Calculated properties

We ran DD-RSH-CAM on tetragonal CaSnO₂S (P4mm) and found that its calculated direct gap E_g,dir is 2.418 eV.